First-principles data

polar orthorhombic (Pca21) HfO2 with Ba on 6.25% of the cation sites and compensating vacancies on 3.12% of the O sites, (111) film at -2% biaxial strain, one quasi-random Hf30Ba2O62 cell, single domain, axis 1 the long one and 3 along the polarization as counted from fluorite / PBEsol (remark: not checked against measurements) / piezoelectric constant d33,f of a clamped film (along its normal) -19.92 pm/V
polar o-ZrO2 co-doped on the cation sublattice with Ge (6.25%) and Ce (6.25%), fully relaxed (zero stress), one Zr28Ge2Ce2O64 SQS realization, single ferroelectric domain, Voigt axes 1 ∥ long lattice vector and 3 ∥ P counted from fluorite / r2SCAN+rVV10 (remark: not checked against measurements) / piezoelectric constant d33,f of a clamped film (along c) -8.90 pm/V
polar orthorhombic (Pca21) HfO2 with Sc on 6.25% of the cation sites and P on 6.25% of the cation sites, stress-free, one quasi-random Hf28Sc2P2O64 cell, single domain, axis 1 the long one and 3 along the polarization as counted from fluorite / LDA (remark: not checked against measurements) / piezoelectric constant d33,f of a clamped film (along c) -3.96 pm/V